rev-vdW-DF2 gives the band of the rock of CH3 bonded to C (mixed with the O-C stretch of CH2 bonded to C and O; C-C stretch of CH3 bonded to C; the 2nd highest in wavenumber of 3 such; one mode per cell) at the reacting site after the step O-H* + Hf(OEt)4 → O-Hf(OEt)3* + EtOH on α-cristobalite SiO2(101) surface with 4.9 single silanol groups per nm² (supercell cross-section 1.6 nm²) (remark: such values missed their lab check in r2SCAN+rVV10; the product may have lower forms) a ν̃_harm of 1083 cm^-1.